Calculated properties

adsorbate-free Ru(0001), O atom (in MoO2; bonded to Mo, and to Ru of the surface) of the adsorbed product of the step MoO2Cl* → MoO2* + Cl* (earlier: MoO2Cl2 dissociates at its bond to Cl), adsorption density 0.99 nm⁻² | RPBE ΔSCF on r2SCAN+rVV10 geometries (remark: not checked against measurements; the product may have lower forms) | O 1s BE shift (after adding the work function of the surface without adsorbates, reference: O attached to Mo in MoO2Cl2 vapor): -3.87 eV
solid LaCl3 (P63/m), etch reaction LaCl3(s) + 2 CO(g) → LaCl3(CO)2(g) | RPBE//r2SCAN+rVV10 (remark: only r2SCAN+rVV10 has a lab check's verdict) | overall reaction energy per atom removed: 0.92 eV
polar o-phase (Pca21) HfO2 containing uncompensated O vacancies at a site concentration of 3.12%, (001) film at 0% biaxial strain, Hf32O62 cell, uniform polarization reversal with the polar and spacer layers swapping roles | LDA (remark: not checked against measurements) | transition-state energy for polarization switching, relative to the initial polar state: 80.3 meV per formula unit | reaction energy of polarization switching, E_final − E_initial, without dopant rearrangement: 11.8 meV per formula unit | spontaneous polarisation along c, taken as half the switched charge: 57.8 μC cm⁻²
Gd-substituted AlN in the layered hexagonal phase, kept flat, with Gd at 16.7% cation-site occupancy, epitaxially strained to the (0001) plane of the wurtzite phase at +2% biaxial strain, single Al40Gd8N48 SQS | r2SCAN+rVV10 (remark: not checked against measurements) | film energy relative to the wurtzite-type film: 311.1 meV per formula unit
surface decomposition of SiCl2F2* to SiClF2* + Cl* on the Si termination of CoSi2(111) | optB88-vdW//rev-vdW-DF2 (remark: the same calculation in rev-vdW-DF2 missed its lab check) | Ea from the adsorbed reactant: 1.13 eV | saddle-point energy with respect to the gaseous reactant: 0.71 eV
the gas-phase dissociation SiCl3(OiPr)⁺ → SiCl3 + OiPr⁺ (rearranged) | ωB97M-V//ωB97X-D3(BJ) (remark: not checked against measurements) | 0 K dissociation energy: 0.61 eV
cubic Rh (Fm-3m, #225), migration of a substitutional Sb impurity atom into a neighboring V_Rh, hop length 2.69 Å, hop vector (0, 0.5, 0.5) in units of the lattice vectors a, b, c | PBEsol + a wind-force scattering model (remark: the same calculation in r2SCAN missed its lab check; its sign is often wrong in transition metals) | wind effective valence times resistivity, K, with the current parallel to the atomic jump (negative sign for a wind force along the electron flow): 85 μΩ cm
gas-phase reaction ZrI4 + NH3 → ZrI3(NH2) + HI | ωB97M-V//PBE0-D3(BJ) (remark: not checked against measurements; the barrier from the reactants' complex may be much higher) | HTS − ΣH(separated reactants) at 298 K, one step: 73.3 kJ mol⁻¹ | ΔG^‡ at 298 K, 1 bar for one step, referenced to isolated reactants: 111 kJ mol⁻¹ | ΔG^‡ at 500 K, 1 bar for one step, referenced to isolated reactants: 137 kJ mol⁻¹ | ΔG^‡ at 700 K, 1 bar for one step, referenced to isolated reactants: 163 kJ mol⁻¹